| Crystal | Symmetry | Case | Theory | Remark | m_e* [mₑ] |
|---|---|---|---|---|---|
| ordered AgAl0.5Ga0.5O2 | P-6m2 | superlattice with 2/2 periodicity | OFR2 | - | 0.44 |
| InScK2O4 | P-3m1 | superlattice with 1/1 periodicity | DFT-LDA | - | 0.48 |
| ordered ZnSe0.5S0.5 | P-4m2 | superlattice with 3/3 periodicity | hybrid DFT (HSE06) | - | 0.16 |
| Cs2CAs2 | C2/m | - | DFT-LDA | - | 1.04 |
| PNBr2 | Cmc21 | - | r2SCAN+D3(BJ) | doubtful | 2.30 |
| ordered Si0.5Ge0.5S2 | I-4 | superlattice with 1/1 periodicity | DFT (r2SCAN) | - | 0.94 |
| ordered Sr0.5Ca0.5Co2Ga2 | P2/c | superlattice with 2/2 periodicity | hybrid DFT (HSE06) | - | 0.30 |
| ordered Sn0.5Ge0.5S | Pmc21 | superlattice with 1/1 periodicity | rev-vdW-DF2 | - | 0.32 |
| Au3RbKCsAs2 | R-3m | superlattice with 2/2 periodicity | OFR2 | doubtful | 0.34 |
| ordered Hg0.5Zn0.25Cd0.25S | Pm | superlattice with 2/2 periodicity | DFT (r2SCAN) | - | 0.09 |
| scheelite-type SrMoO4 | I41/a | - | DFT (PBEsol) | - | 2.27 |
| GeSeS | Pmmn | 4 + 4 superlattice | r2SCAN+D3(BJ) | - | 0.20 |
| Ag2AlGaS4 | P2221 | 2 + 2 superlattice | DFT (r2SCAN) | - | 0.22 |
| AgKBr2 | Pmmn | superlattice with 2/2 periodicity | DFT (PBEsol) | - | 0.30 |
| ZnCsAs | P63/mmc | - | DFT (PBEsol) | - | 0.05 |
| BiMg2Ba2SbH2 | P21/m | superlattice with 2/2 periodicity | DFT (r2SCAN) | doubtful | 0.44 |